crystal, symmetry, experiment, theory, result
hexagonal Ge2Mn3SiTi3, P-62m, -, r²SCAN, density 5.99 g/cm³; cohesive energy 4.64 eV/atom; N(EF) 0.42 per eV per atom
monoclinic Ba3O5Ru, P2_1/m, -, r²SCAN, volume per atom 16.9 Å³/atom
monoclinic As3Cu2SrTa, C2/m, -, r²SCAN, density 6.51 g/cm³; energy relative to the most stable decomposition products 73 meV per atom; cohesive energy 4.30 eV/atom
MgTi3O4, P-1, -, r²SCAN+U, density 4.50 g/cm³; energy relative to the most stable decomposition products 42 meV per atom
trigonal C2OsRe2W, P3m1, -, r²SCAN, volume per atom 11.6 Å³/atom
tetragonal FeLaO6SrTc, P4/mmm, -, r²SCAN+U, rigidity modulus 90 GPa; elastic modulus 233 GPa
cubic Be8FePd7, Pm-3m, -, r²SCAN, magnetization M 0.00 μB per atom
SnO2, I4/m, SnO2 (P42/mnm): band gap = 3.6 eV (bulk), r²SCAN, calculated minimum direct band gap 2.82 eV